{"formula": "Mo2Co3Si", "sg": "P63/mmc", "xc": "DFT (PBE)", "formation energy [eV/atom]": -0.30}
{"formula": "BaCaZr2O6", "sg": "Pm", "xc": "MACE-MPA-0 (machine-learned potential)", "formation energy [eV/atom]": -3.33}
{"formula": "Ni2Si", "sg": "P63/mmc", "case": "on the lattice of Ni2Ge", "xc": "revTPSS", "magnetic moment [μB/atom]": 0.00}
{"formula": "GaInN2", "sg": "R-3m, No. 166", "xc": "DFT (PBEsol)", "volume [Å³/atom]": 11.0}
{"formula": "yttrium monoaluminate (YAlO3)", "sg": "I4/mcm, No. 140", "lab value": "YAlO3 (perovskite, Pnma): formation enthalpy -1813.4 kJ/mol (298 K)", "xc": "revPBE", "remark": "doubtful: it includes the strain energy of another functional's geometry", "formation energy [eV/atom]": -3.25}
{"formula": "2H-zinc monosulfide", "lab value": "band gap 3.91 eV (2H, 2 K, gap at Gamma)", "xc": "HSE06 hybrid DFT", "calculated smallest direct gap [eV]": 3.540}
{"formula": "Mg2ZnO3", "sg": "P-3m1", "case": "+2% uniaxial strain along [0001]", "xc": "DFT (PBE)", "mean transverse strain [%]": -0.371}
{"formula": "AlAs4B3", "sg": "Imm2, No. 44", "xc": "r2SCAN meta-GGA", "remark": "doubtful: it includes the strain energy of another functional's geometry", "formation energy [eV/atom]": 0.40}